Computed values

Compound	Symmetry	Method	Remark	Magnetic moment [μB/atom]
NaHoO₂	R3̄m	optB86b-vdW	4f moments left out	0.00
V7Al3	I4/m	r²SCAN	-	0.00
Li₅CN₃	Cm	r²SCAN	-	0.00
Sr₂Fe₄Cr₂O₁₁	C2	r2SCAN+U	-	0.00
RbMn₂I₃Br₂	C2	r²SCAN	-	0.00
Ag₃Al₂Te₄I	P1	r2SCANh	-	0.00
silver tetrafluoroaurate (AgAuF₄)	I4/mcm	PBE	-	0.00
AuTlAs	Cmce	r2SCAN+rVV10	-	0.00
diaspore (aluminum oxide hydroxide)	Pnma	r²SCAN	-	0.00
LiIr₂O₆	C2/c	r²SCAN	-	0.11
sodium cobalt oxide (NaCoO₂)	I4̄2d	r2SCAN+U	-	0.00
Cs₄AsI	Pmn2₁	r2SCAN+rVV10	-	0.00